Computed values

| compound | space group | functional | remark | mixing enthalpy with respect to Pmn21 MgHgTe$_2$ and Pmn21 MgHgSe$_2$ [meV per atom] |
|---|---|---|---|---|
| Mg2Hg2TeSe3 | Pm | LDA | doubtful: it includes the strain energy of another functional's geometry | 27.00 |